Simulation summary

r2SCAN meta-GGA run on Ni3Pd3Ge2Si (P-62m), (10-10) facet, 10.7 Å thin film finished: average nearest-neighbor distance = 2.358 Å, film thickness (nucleus to nucleus) = 9.223 Å, shortest nearest-neighbor distance = 2.283 Å
r2SCAN meta-GGA run on Zn4Ag (I4/m), (1 1 0) facet, 8.7 Å thin film finished: average nearest-neighbor distance = 2.618 Å, film thickness (nucleus to nucleus) = 7.491 Å, shortest nearest-neighbor distance = 2.606 Å
r2SCAN meta-GGA run on hafnium(III) nitride (P63/mmc), (10-10) facet, 10.8 Å thin film finished: average nearest-neighbor distance = 2.223 Å, film thickness (nucleus to nucleus) = 9.543 Å, shortest nearest-neighbor distance = 2.177 Å
DFT (PBEsol) run on MnCu4Te4 (I-42m), (0 0 1) facet, 5.9 Å thin film finished: average nearest-neighbor distance = 2.480 Å, film thickness (nucleus to nucleus) = 5.041 Å, shortest nearest-neighbor distance = 2.443 Å
r2SCAN meta-GGA run on Sr2O5I (C2), (0 0 1) facet, 16.9 Å thin film finished: average nearest-neighbor distance = 2.045 Å, film thickness (nucleus to nucleus) = 14.79 Å, shortest nearest-neighbor distance = 1.833 Å
r2SCAN meta-GGA run on InZnPtZr (F-43m), (1 1 0) facet, 6.9 Å thin film finished: average nearest-neighbor distance = 2.748 Å, film thickness (nucleus to nucleus) = 5.694 Å, shortest nearest-neighbor distance = 2.689 Å
DFT (PBEsol) run on Ga3Ta5, (100) slab, around 10 angstroms thick, outermost gallium swapped out for aluminum finished: average nearest-neighbor distance = 2.632 Å, separation of the outermost nuclei along the surface normal = 8.983 Å, distance from a substituent to the closest unsubstituted atom of the slab = 2.661 Å
DFT (PBEsol) run on Zn5Ag4, (100) slab, thickness ≈ 8 Å, indexed as {110} in the underlying cubic cell, Au substituted for the outermost Ag finished: average nearest-neighbor distance = 2.638 Å, separation of the outermost nuclei along the surface normal = 6.622 Å, distance from a substituent to the closest unsubstituted atom of the slab = 2.716 Å
r2SCAN meta-GGA run on Cu3CoTi4 (I4mm), (1 0 0) facet, 4.3 Å thin film finished: average nearest-neighbor distance = 2.373 Å, film thickness (nucleus to nucleus) = 2.350 Å, shortest nearest-neighbor distance = 2.115 Å
r2SCAN meta-GGA run on Mo5W7 (C2/m), (1 0 0) facet, 20.0 Å thin film finished: average nearest-neighbor distance = 2.702 Å, film thickness (nucleus to nucleus) = 17.74 Å, shortest nearest-neighbor distance = 2.655 Å
r2SCAN meta-GGA run on Pd5Pt (C2/m), (0 1 0) facet, 16.5 Å thin film finished: average nearest-neighbor distance = 2.714 Å, film thickness (nucleus to nucleus) = 15.04 Å, shortest nearest-neighbor distance = 2.676 Å
DFT (PBEsol) run on FeCo3Ni8 (P-31m), (10-10) surface, 11.0 Å film finished: average nearest-neighbor distance = 2.399 Å, film thickness (nucleus to nucleus) = 9.698 Å, shortest nearest-neighbor distance = 2.327 Å
DFT (PBEsol) run on Cu2Pt2Co (R-3m), (10-11) facet, 6.9 Å thin film finished: average nearest-neighbor distance = 2.495 Å, film thickness (nucleus to nucleus) = 6.240 Å, shortest nearest-neighbor distance = 2.443 Å
r2SCAN meta-GGA run on NbTa2CN2 (P3m1), (11-20) facet, 7.4 Å thin film finished: average nearest-neighbor distance = 2.125 Å, film thickness (nucleus to nucleus) = 5.794 Å, shortest nearest-neighbor distance = 2.001 Å
r2SCAN meta-GGA run on TiNb5 (Cmmm), (100) surface, 9.2 Å film finished: average nearest-neighbor distance = 2.744 Å, film thickness (nucleus to nucleus) = 6.753 Å, shortest nearest-neighbor distance = 2.697 Å
r2SCAN meta-GGA run on SnLaMg (I4/mmm), (1 0 0) facet, 6.8 Å thin film finished: average nearest-neighbor distance = 3.123 Å, film thickness (nucleus to nucleus) = 4.684 Å, shortest nearest-neighbor distance = 3.019 Å